Computed values

r²SCAN gives the (11-20) surface plane of Hf4C2AsSe (P-6m2, #187) (8.5 Å film) a work function of 3.75 eV.
PBEsol+DMFT gives Y2RuCo intermetallic (P4/mmm, #123) a largest lasting moment of a d shell in the paramagnet of 0.394 μB and a largest instantaneous moment of a d shell of 1.485 μB.
r²SCAN predicts that V_{Y}^0 in yttrium cobalt aluminum germanide (Y2Co3AlGe4) (P-4m2, #115) (30-atom cell, from the pure elements) (remark: doubtful: it includes the strain energy of another functional's geometry) has a formation energy of 4.37 eV.
HSE predicts that the (010) surface plane of sodium carbide (NaC) (Immm, #71) (13.5 Å film) has a calculated band gap of 4.38 eV.